freestanding HfO2 membrane with (-111) faces and 6 cation layers, derived from the monoclinic P21/c polymorph, with 2 H2O taken up on each face, doped with 1 Si for Hf per 44 Å² cell, dopants in the outermost cation layer / one-shot HSE06 on r2SCAN+rVV10 orbitals and geometries (remark: the same calculation in r2SCAN+rVV10 missed its lab check; includes a lasting rearrangement of the host) / segregation energy from the film's middle (negative if favorable) -1.385 eV per Si
a free-standing (001) film of 6 cation layers cut from antipolar orthorhombic (Pbca) ZrO2, indexed on a 10.1 × 5.3 × 5.1 Å cell, bare, doped with 1 Si for Zr per 53 Å² cell, dopants in the second cation layer / r2SCAN+rVV10 (remark: this method missed its lab check) / segregation energy from the film's middle (negative if favorable) -1.350 eV per Si